Calculated properties

| crystal | space group | case | functional | remark | result |
|---|---|---|---|---|---|
| VMgO3 | Cmcm, orthorhombic | indium atom occupying a magnesium lattice site (In_{Mg}), site fraction 1/6 | r²SCAN+rVV10 | - | substitution energy 4.55 eV |
| FeCo3Ga2 | P4/mmm | - | r2SCAN | - | density of states within about 0.2 eV of the Fermi level 0.316 states/eV per atom; spin polarisation near the Fermi level 5.80 %; largest spin moment on one atom 2.993 μB |
| AlTa4Ge | I422, tetragonal | arsenic atom occupying a germanium lattice site (AsGe), site fraction 1/4 | PET-OMat-S (machine-learned potential) | - | substitution energy -0.17 eV |
| Pd8Zn3P2 | Cmmm | (010) surface, 12.7 Å film | BEEF-vdW | doubtful: it includes the strain energy of another functional's geometry | surface energy 1.24 J/m² |
| tetragonal TiBaO3 | P4mm, tetragonal | neutral titanium vacancy (VTi), 40-atom supercell | v2-sregTM | - | net spin moment of the cell 3.967 μB; largest spin moment on one atom 0.469 μB |
| InAgAuCa | F-43m, cubic | (110)-oriented surface, thickness t = 9.8 Å | r2SCAN | - | work function 3.22 eV |
| NbZrO4 | I41md, tetragonal | (110)-oriented surface, thickness t = 7.2 Å | PBEsol | - | surface energy 1.05 J/m² |
| CdPb2I6 | P-31m, trigonal | freestanding sheet, 1L | PBEsol+D3(BJ) | - | ionization potential 6.32 eV |
| CrPd3Cu3 | - | (0001) film, about 11 Å thick (on the ordered crystal's own axes), with V for the outermost Cr | r2SCAN | - | density of states within about 0.2 eV of the Fermi level 0.560 states/eV per atom; spin polarisation near the Fermi level 36.91 %; largest spin moment on one atom 3.460 μB |
| NiTiSi2 | P4/nmm, tetragonal | - | r2SCAN | - | density of states within about 0.2 eV of the Fermi level 0.688 states/eV per atom |
| CoMnBaP2 | I-4m2, tetragonal | - | PBEsol | - | density of states within about 0.4 eV of the Fermi level 0.618 states/eV per atom; shear modulus (Hill average) 60.84 GPa; Young's modulus (Hill average) 151.0 GPa; elastic constant C11 201.0 GPa; elastic constant C12 65.65 GPa; elastic constant C13 62.68 GPa |
| GaInPSb | P-4m2, tetragonal | silicon atom occupying an antimony lattice site (SiSb) (next to 4 Ga), site fraction 1/8 | SOGGA | - | substitution energy 0.51 eV |
| GaAu6Mg5 | C2/m, monoclinic | neutral magnesium antisite on the gold site (MgAu) (next to 6 Au, 1 Ga and 7 Mg), 24-atom supercell, elemental reference states | r2SCAN | - | defect formation energy 0.57 eV |
| Ru | R-3m, rhombohedral | (11-20)-oriented surface, thickness t = 5.4 Å | EAM (force field) | - | surface energy 3.04 J/m² |
| CdAg2SiSSe3 | Cm, monoclinic | sodium atom occupying a cadmium lattice site (NaCd), site fraction 1/4 | HSE06 | - | calculated widest gap near the Fermi level 1.564 eV; calculated gap between filled and empty levels 0.000 eV |
| GdCo4B | P6/mmm | neutral Gd vacancy (20-fold site), 36-atom cell, from the pure elements | PBEsol | - | defect formation energy 4.09 eV |